With HSE06, we obtain for Mg on Si's site next to interstitial K in α-quartz SiO2 (P3221) (charge 0, spin 1/2, about C1 symmetry, nucleus: K with 9 O at 2.43 to 3.07 Å and 1 Mg at 2.78 Å, part of the defect, 4.28 Å from the atom with the most spin) (remark: HSE06, which gave the structure, may spread the hole too far; the isotropic part lacks core polarization) an A<sub>iso</sub>(³⁹K) of 2.22 MHz and an anisotropic ³⁹K hyperfine constant b (A∥ = a + 2b) of 0.84 MHz.